Q: What does HSE06+D3 give for Br1 H4 O1 P1 (P1)?
A: The calculated band gap is 4.6 eV.

Q: What does r2SCAN give for C1 Ge1 Ti1 W1 (P6_3mc)?
A: The formation energy is -0.5 eV/atom.

Q: What does HSE06 give for Br3 I1 Nb1 (C2/m)?
A: The calculated band gap is 1.8 eV.

Task: estimate the r2SCANh result for As5 Li1 O12 (P2_1/m).
Answer: calculated band gap 4.5 eV

Q: What does HSE06 give for Cs1 F6 Hf1 Na1 (Amm2)?
A: The calculated least direct gap is 7.38 eV, the density is 4.45 g/cm³ and the energy above competing phases is 92 meV/atom.

Q: What does r2SCAN give for Al1 Ga1 Gd1 (P6_3/mmc)?
A: The density is 6.43 g/cm³, the energy above competing phases is 31 meV/atom, the cohesive energy is 4.11 eV/atom and the states at Fermi level is 0.41 per eV per atom.

Q: What does r2SCAN give for Fe4 Ga4 Re1 Ru7 (P-43m)?
A: The largest atomic moment is 3.01 μB, the magnetisation is 0.00 T, the size of the spin polarisation at Fermi level is 0.0 % and the lead of parallel spins over the best other order is -33 meV per magnetic atom.

Task: estimate the r2SCAN result for Na4MnH6 (Im-3m).
Answer: formation energy -0.2 eV/atom

Q: What does r2SCAN give for Al2 Cu1 Ti1 (P4/mmm)?
A: The bulk modulus is 127 GPa.

Experiment gives Cl1 K1 O4 (orthorhombic, Pnma) a density of 2.52 g/cm³.
Task: estimate the r2SCAN result for Cl1 K1 O4 (P6_222) (no spin).
Answer: density 1.93 g/cm³ and cohesive energy 2.96 eV/atom

Task: estimate the r2SCAN+U result for Li2NiMoO4 (P-1).
Answer: formation energy -1.9 eV/atom

Task: estimate the r2SCAN+rVV10 result for Br6 Cu1 In1 Rb2 (R3).
Answer: formation energy -1.3 eV/atom